DFT results

vacancy on the Si site near the SiO2-on-4H-SiC(11-20) interface, 5.3 Å past interface 1 into 4H-SiC, position bonded to 4 carbon atoms by HSE06 (remark: one site in one model; this method missed its lab check) => vertical transition level for charge -1 to -2 above the VBM of 4H-SiC 2.76 eV, structural relaxation energy after vertical charging, q = -1 to q = -2 0.36 eV, vertical transition level for charge -2 to -1 above the VBM of 4H-SiC 2.05 eV, structural relaxation energy after vertical charging, q = -2 to q = -1 0.35 eV, 1D configuration coordinate offset ΔQ, charge states -1/-2 0.9 amu^½ Å